First-principles data

crystal & space group & method & remark & result \\
\hline
ZnGa₂VO₆ & C2/c, No. 15 & r2SCAN+U & - & shortest V–O bond length 1.74 Å; shortest Ga–O bond length 1.82 Å; shortest Zn–O bond length 1.96 Å \\
Sc₆CS₅ & C2/m, No. 12 & DFT (r2SCAN) & - & mean Bader basin volume V_Bader of Sc 10.5 Å^3; mean Bader basin volume V_Bader of C 18.9 Å^3; mean Bader basin volume V_Bader of S 24.4 Å^3 \\
YSc2Mg6 & P6/mmm & DFT (r2SCAN) & - & volume-specific absorption cross-section σ_abs/V of a small sphere in H₂O (400–700 nm) 28 μm²/μm³; volume-specific absorption cross-section σ_abs/V of a small sphere in H₂O (700–1350 nm) 5.5 μm²/μm³ \\
Sr₂FeN₂ & C2/m, No. 12 & r2SCAN + SOC & - & MCA constant 0.31 MJ/m³; magnetocrystalline anisotropy energy 0.18 meV per magnetic atom \\
Ti₄NiCu & P4/mmm, No. 123 & DFT (r2SCAN) & - & computed band gap 0.0 eV \\
CaNd₂Po₄ & P2/m, No. 10 & r2SCAN+rVV10 & - & shortest Ca–Po bond length 3.18 Å; shortest Nd–Po bond length 3.18 Å \\
DyPaN₂Se & I4mm, No. 107 & r2SCAN shifted to the HSE06 gap & 4f levels left out & computed absorption onset relative to the band gap 0.08 eV; absorption threshold for vertical transitions at α = 10 μm⁻¹ 2.98 eV; α_direct at λ = 589 nm 0.00 per μm; ideal PCE at 0.5 μm absorber thickness (direct transitions only) 9.2 % \\
CoCrWO₆ & P4₂nm, No. 102 & r2SCAN+U & - & Curie–Weiss θ -14 K \\